| Compound | Space group | Case | Theory | Remark | Result |
|---|---|---|---|---|---|
| bare molybdenum(110) | - | MoO2Cl2 adsorbed on a full inhibitor layer of trichloro(propyl)silane (bound by Si(nPr)Cl3 → SiC3H7* + 3 Cl*; 2.0 per nm²), 1.54 nm² periodic slab model | transition-state theory on r²SCAN+rVV10 | not checked against measurements; it binds more strongly between the inhibitors; rates may be too high at low temperature; with estimated vibrations | Arrhenius E$_{a}$ for molecular desorption at 400 °C 0.47 eV; log10 of the prefactor of molecular desorption in s⁻¹ at 400 °C 16.4; log10(k$_{des}$/s⁻¹) for molecular desorption at 250 °C 11.9; log10(k$_{des}$/s⁻¹) for molecular desorption at 400 °C 12.9 |
| L12 ScIr3 | Pm-3m | r2SCAN structure | LAK + Boltzmann transport with a constant mean free path | not checked against measurements | [ρ(B) − ρ(0)]/ρ(0) (orbital, B ⊥ J, mean of three axes, Bλ = 100 T nm) 1.3 %; [ρ(B) − ρ(0)]/ρ(0) (orbital, B ⊥ J, mean of three axes, Bλ = 1000 T nm) 34 %; longitudinal Lorentz-force magnetoresistance Δρ/ρ$_{0}$ (three-axis mean, B × mean free path = 100 T nm) 0.71 %; longitudinal Lorentz-force magnetoresistance Δρ/ρ$_{0}$ (three-axis mean, B × mean free path = 1000 T nm) 11 % |
| diamond cubic Si | Fd-3m | S on Si's site next to interstitial C, net spin 1 μB at charge +1 and 0 μB at charge 0 | HSE06 | the same atoms are lower as another defect; from an extrapolated curve; such barriers missed their lab check, and real ones can be far lower | classical barrier to hole trapping by the defect in charge state 0, from configuration-coordinate curves 0.01 eV |
| gas-phase reaction CH2CHNH2 → CH2CH + NH2 | - | - | a collision-limit estimate on CCSD(T)//PBE0-D3(BJ) with Lindemann falloff | not checked against measurements | lg(k$_{upper}$ / s⁻¹) at 300 °C, 100 Pa of N$_{2}$ -20.2 |
| InGaZnO$_{4}$ (amorphous, low density, 4.75 g/cm³) | - | O atom (bonded to 2 In, 1 Ga and 1 Zn; 2.91 Å from the defect) at an O vacancy (charge 0; the missing O was bonded to 3 In and 1 Ga; nearest metals In at 1.6 Å, In at 2.2 Å, In at 2.5 Å, Ga at 2.6 Å and Zn at 3.4 Å) | LAK on r²SCAN geometries | such values missed their lab check; a learned potential made the glass | ¹⁷O NMR quadrupolar coupling parameter C_Q 0.93 MHz |
| O substituting for one Si atom at a depth of 1.4 Å in Si-terminated NiSi$_{2}$(111) | - | O displaced from the lattice site after relaxation | r²SCAN+rVV10 on rescaled rev-vdW-DF2 geometries | the same calculation in rev-vdW-DF2 missed its lab check on pure metals; metastable, as the impurity lies lower away from the site | E$_{sub}$ (O from H$_{2}$O(g) − H$_{2}$(g), Si to Si(s)) 1.93 eV; solute segregation energy (zero at the corresponding site 4.6 Å deep, negative where this site is more stable) 0.20 eV |
| amorphous In-Ga-Zn oxide (In:Ga:Zn = 1:3:6) | - | O atom (bonded to 3 Zn; to 4 Zn without the defect; 3.87 Å from the defect) at interstitial H (charge -1; as a hydroxyl; nearest metals Ga at 2.3 Å, Zn at 2.4 Å, Zn at 2.5 Å, Zn at 2.6 Å and Zn at 2.6 Å) | LAK on r²SCAN geometries | such values missed their lab check; a learned potential made the glass; metals trap two of the electrons, and in HSE06 such forms are almost never as stable as charge +1; includes a lasting rearrangement of the glass | ¹⁷O NMR quadrupolar coupling parameter C_Q -1.78 MHz |
| otherwise H-covered Ge(110) | - | reaction P(SiH3)3(g) → P(SiH3)2* + SiH3* (dissociative adsorption) at two bonded surface atoms (bare Ge and bare Ge), 1.36 nm² cell | r²SCAN+rVV10 | - | P-Ge bond length of the newly formed bond in the product 2.38 angstrom; Si-Ge bond length of the newly formed bond in the product 2.40 angstrom |
| bare copper(111) | - | reaction RuO4 → RuO3* + O* at a full inhibitor layer of acetylacetone (enol) (bound by Hacac → C5H7O2* + ½ H2; 2.7 per nm²), 1.48 nm² periodic slab model | rev-vdW-DF2//r²SCAN+rVV10 | not checked against measurements; the inhibitors move aside, over an unknown barrier | transition-state level, with the zero of energy at the separated reactants -2.26 eV; activation energy from the adsorbed state 0.69 eV; change in transition-state energy on inhibition, inhibited minus uninhibited, most favourable site on each surface -0.47 eV; ΔE$_{rxn}$ (separated reactants → adsorbed products) -2.37 eV |
| reaction Al(acac)(CH3)* → Al(acac)* + CH3* on Al/Rh-terminated RhAl(110) | - | acac: acetylacetonate | rev-vdW-DF2 | this method puts whole depositions too far uphill | energy of reaction with all species adsorbed separately 0.30 eV |
| an adatom of H on free-standing monolayer 1T-PtS2 | - | - | HSE06 | such values missed their lab check | E(+1/0) - E$_{VBM}$ 1.32 eV; E$_{CBM}$ - E(+1/0) 1.37 eV; vacuum-referenced (+1/0) charge transition level -5.70 eV; E(0/−1) - E$_{VBM}$ 2.22 eV; E$_{CBM}$ - E(0/−1) 0.46 eV; vacuum-referenced (0/-1) charge transition level -4.79 eV |
| dissociation of adsorbed SiHF$_{2}$ into adsorbed SiHF and F on Si/Ti-terminated C54 TiSi$_{2}$(131) (a < b < c setting) | - | - | RPBE//rev-vdW-DF2 | - | energy barrier for the surface reaction from the adsorbed initial state 0.14 eV |
| gaseous WCl2Br | - | name: bromodichlorotungsten | r²SCAN-D4//ωB97X-D3(BJ) | not checked against measurements | vertical ionization energy 8.15 eV; E(neutral) − E(anion) with both at the neutral equilibrium geometry 1.38 eV; EA (adiabatic) 1.81 eV; vertical electron detachment energy of the anion 2.51 eV |
| gaseous Hf(OH)4 | - | name: tetrahydroxohafnium | PBE0-D3(BJ)//ωB97X-D3(BJ) | not checked against measurements | vertical ionization energy 10.52 eV; adiabatic ionization energy (AIE) 10.22 eV |
| the gas-phase dissociative ionization e⁻ + S2Cl2 → SCl⁺ + SCl + 2 e⁻ | - | parent molecule: disulfur dichloride | r²SCAN-D4//ωB97X-D3(BJ) | not checked against measurements | thermochemical onset at 0 K 12.18 eV |
| amorphous multicomponent oxide with In, Ga and Zn cations in a mole ratio of 3:1:1 | - | In atom (bonded to 5 O; 3.46 Å from the defect) at an O vacancy holding two H (charge 0; as two H on metals; the missing O was bonded to 3 In; nearest metals In at 2.0 Å, In at 2.2 Å, In at 2.5 Å, Zn at 2.6 Å and In at 3.6 Å) | r²SCAN | not checked against measurements; a learned potential made the glass; with the core hole its sign may differ | initial-state ΔBE(In 1s) vs. the In mean in the defect-free film 0.05 eV; initial-state ΔBE(In 1s) vs. the same atom without the defect -0.12 eV |